First-principles data

With DFT (LDA), we obtain for HfZrPdS6 in P1 a calculated band gap of 0.54 eV.
Calculations on the Ti5Rh4Pt(110) surface in P4/mmm (4.1 Å film) with hybrid DFT (HSE06) yield a calculated band gap of 0.00 eV.
Calculations on the Fe2Pt2PdNi(010) surface in Cm (5.7 Å film) with HSE12 yield a calculated band gap of 0.00 eV.
Calculations on the (11-20) surface of Zr4Sb2AsP in P-3m1 (7.7 Å film) with hybrid DFT (HSE06) yield a calculated band gap of 0.00 eV.
Calculations on Ti6PtTe2 in P-62m with HISS yield a calculated band gap of 0.00 eV.
Calculations on the (100) surface of SrPd2InSn in P4/nmm (9.3 Å film) with hybrid DFT (HSE06) yield a calculated band gap of 0.00 eV.
Calculations on a two-dimensional crystal of BiSb3S3Te3 in Pm (1 layer) with HSE06+D3 yield a calculated band gap of 1.31 eV.
With rev-vdW-DF2, we obtain for Ta8SeS3 in I4mm a calculated band gap of 0.00 eV.
With r2SCAN+SOC, we obtain for Hf3ZnGa3 in C2/m a calculated band gap of 0.00 eV.
Calculations on the MgZrTiO5(001) surface in C2/m (10.2 Å film) with HSEsol yield a calculated band gap of 3.52 eV.
Calculations on the (001) surface of MnSe2O5 in C2/c (5.1 Å film) with DFT (LDA) yield a calculated band gap of 1.71 eV.
Calculations on the C1b NiMnSb(110) surface (4.1 Å film) with DFT (PBEsol) yield a calculated band gap of 0.00 eV. In the lab, bulk NiMnSb (C1_b half-Heusler, F-43m) shows a band gap of 0 eV (metallic, no gap).
With hybrid DFT (HSE06), we obtain for Hf3ZrSe8 in P1 a calculated band gap of 1.40 eV.
With TPSS, we obtain for KHfTe2 in R3m a calculated band gap of 0.00 eV.
Calculations on the AgCu7(110) surface in P4/mmm (3.7 Å film) with r2SCAN+D3(BJ) yield a calculated band gap of 0.00 eV.
With hybrid DFT (HSE06), we obtain for the Rh2CuAl8(010) surface in C2/m (13.6 Å film) a calculated band gap of 0.00 eV.
Calculations on the HfTeH2(11-20) surface in R3m (10.6 Å film) with sX-LDA yield a calculated band gap of 1.27 eV.
With hybrid DFT (HSE06), we obtain for CsRbHg3Sn2S8 in P1 (remark: doubtful: it relaxed to a cell whose proportions differ from the given one's by over 8%) a calculated band gap of 2.77 eV.
Calculations on Mg2Zn2S3Se in P4/mmm with hybrid DFT (HSE06) (remark: doubtful) yield a calculated band gap of 0.42 eV.
Calculations on Ti2MoC2N in Imm2 with DFT (PBEsol) yield a calculated band gap of 0.00 eV.
Calculations on NbNi in Pmma with DFT (PBEsol) yield a calculated band gap of 0.00 eV.
Calculations on the VCrFe(100) surface in P4/nmm (7.1 Å film) with TM (remark: doubtful) yield a calculated band gap of 0.00 eV.
Calculations on the (100) surface of Sc5SeS5 in C2/m (16.4 Å film) with DFT (r2SCAN) yield a calculated band gap of 0.00 eV.
With hybrid DFT (HSE06), we obtain for the Mg3RhPt2In3(10-10) surface in P-62m (20.0 Å film) a calculated band gap of 0.00 eV.
Calculations on Mg2Cd3Se2Te3 in Imm2 with HISS yield a calculated band gap of 2.23 eV.
Calculations on a two-dimensional crystal of Co2Te2ClBr in Pmm2 (2 layers) with r2SCAN+rVV10 yield a calculated band gap of 0.00 eV.
With HISS, we obtain for the HgZn3S4(11-20) surface in P3m1 (7.7 Å film) a calculated band gap of 3.32 eV.
With DFT (PBEsol), we obtain for the (0001) surface of Ta4Nb3 in R-3m (6.6 Å film) a calculated band gap of 0.00 eV.
With rMS-RPBEl, we obtain for the Ni2CuAl4(11-20) surface in R-3m (10.1 Å film) a calculated band gap of 0.00 eV.
With sX-LDA, we obtain for a slab model of the (110) surface of AgBSe2 (about 8 Å thick (on the ordered crystal's own axes), with S for the outermost Se) a calculated band gap of 2.50 eV.
Calculations on the Rh4Ni(110) surface in I4/m (12.5 Å film) with HSEsol yield a calculated band gap of 0.00 eV.
Calculations on InAlNSb in P3m1 with hybrid DFT (HSE06) yield a calculated band gap of 0.00 eV.